1. rhombohedral CdAlAsS (R3m, #160), on the lattice of CdGaAsS: TASK computed band-gap energy 2.64 eV
2. La2GdPb9 (P-3m1): PBEsol formation energy from the elements -0.46 eV/atom
3. MgGd3O (R-3m): HSE06 atomic volume 23.5 Å³/atom
4. orthorhombic CaMg2CdO4 (Cmmm, #65), +1.5% biaxial strain in the (001) plane: r2SCAN+D3(BJ)-ATM computed band-gap energy 2.85 eV
5. rhombohedral RbYIn2F6 (R3, #146): TM (remark: doubtful: it includes the strain energy of another functional's geometry) formation energy from the elements -2.84 eV/atom
6. orthorhombic AlGa2P2Sb (Imm2, #44): vdW-DF3-opt1 atomic volume 23.1 Å³/atom
7. AuCd-type NbPt: PBEsol+DMFT largest paramagnetic-state d-shell local moment at long times 0.141 μB, largest instantaneous d-electron local moment 1.741 μB, quasi-particle mass in units of the bare band mass 1.120
8. rhombohedral ordered Cd0.2Mg0.8S0.4Se0.6 (R3m, #160): PBEsol minimum optical phonon frequency ω_min at the Γ point (imaginary modes negative) 31.79 cm⁻¹, mean clamped-ion dielectric constant 4.915, n_∞ (orientational average) 2.217, n_e − n_o -0.014